Simulation summary

When the (10-11) surface of ZrTi3Cr2Mn6 (P3m1) is calculated with r²SCAN, the E_surf is 2.13 J/m2.
We ran r²SCAN+rVV10 on a (001)-oriented surface of tetragonal CoS (cobalt(II) sulfide) (P4/nmm, No. 129) and found that its E_surf is 0.24 J/m2.